Calculated properties

Task: estimate the r2SCAN+rVV10 result for (ethylcyclopentadienyl)(pyrrolyl)ruthenium adsorbed on a full inhibitor layer of (dimethylamino)trimethylsilane (bound by SiMe3(NMe2) → SiC5H14N* + ½ H2; 1.9 per nm²), less one molecule per cell, on clean Ru(0001) (1.57 nm² of surface per supercell).
Answer: shortest distance from the molecule's N to the surface's Ru 2.10 Å, shortest distance from the molecule's Ru to the surface's Ru 2.63 Å, height of the precursor's Ru above the undisturbed layer's top heavy atom -2.4 Å and net Bader charge of the adsorbed molecule -0.35 e